solid Ir(C6H10)(C5H5) (C6H10 has SMILES C=C(C)C(=C)C), molecular solid in P21/c, primitive cell of 4 formula units, assumed to pack like the corresponding cobalt compound by r2SCAN-D4//rev-vdW-DF2 (remark: the same calculation in rev-vdW-DF2 missed its lab check on differences between like compounds) -> sublimation energy at 0 K without ZPE 86.5 kJ mol⁻¹, ΔH_sub(298 K) 81.1 kJ mol⁻¹, D4 dispersion contribution to the static sublimation energy 55.0 kJ mol⁻¹